First-principles data

compound & system & method & distance from Sr to O (the 3 nearest O) [Å] & stretching force constant between Sr and O (the 3 nearest O) [eV/Å²] & distance from Sr to O (the 4th nearest O) [Å] & stretching force constant between Sr and O (the 4th nearest O) [eV/Å²] \\
\hline
ZnO & Sr$_{\mathrm{Zn}}$, neutral & PBEsol & 2.28 & 7.1 & 2.33 & 5.8 \\